With HSE06, we obtain for an O vacancy with added H near the interface of amorphous Hf0.5Zr0.5O2 on amorphous SiO2 (1.2 Å into the amorphous Hf0.5Zr0.5O2 from interface 1) (remark: one site in one model; a nearby site is lower; a lower state of another sort isn't counted; a lower structure may be missing; the passivant doesn't stay bonded at the defect; includes a wider rearrangement of the stack; not checked against measurements) a binding energy (positive if bound) relative to a free H atom (Fermi level at the VBM of amorphous Hf0.5Zr0.5O2) of 5.83 eV and a binding energy (positive if bound) relative to a free H atom (Fermi level at mid-gap of amorphous Hf0.5Zr0.5O2) of 3.17 eV. With HSE06, we obtain for C on O's site with added H near the interface of amorphous Al2O3 on amorphous InGa3Zn2O8 (5.9 Å into the amorphous InGa3Zn2O8 from interface 1) (remark: one site in one model; includes a wider rearrangement of the stack; an unsure charge correction; the passivant doesn't stay bonded at the defect; not checked against measurements) a binding energy (positive if bound) relative to a free H atom (charge +4 before and after) of 0.93 eV. Calculations on the H-decorated V_O near the interface between the (100) face of orthorhombic Hf0.5Zr0.5O2 and amorphous Al2O3 (0.7 Å deep in a-Al2O3, measured from interface 1) with HSE06 (remark: one site in one model; not checked against measurements) yield a binding energy (positive if bound) relative to a free H atom (charge +1 before and after) of 3.74 eV and a binding energy (positive if bound) relative to a free H atom (Fermi level at the CBM of orthorhombic Hf0.5Zr0.5O2) of 2.93 eV. Calculations on V_O + H near the interface of m-HfO2(001) on amorphous SiO2 (located in the monoclinic-phase HfO2, 1.5 Å off interface #1) with HSE06 (remark: one site in one model; the defect moves or rebonds away from this site; the passivant doesn't stay bonded at the defect; its depth differs with its charge; not checked against measurements) yield a binding energy (positive if bound) relative to a free H atom (charge +2 before and after) of 1.12 eV, a binding energy (positive if bound) relative to a free H atom (Fermi level at the VBM of monoclinic HfO2) of 5.05 eV and a binding energy (positive if bound) relative to a free H atom (Fermi level at mid-gap of monoclinic HfO2) of 2.20 eV.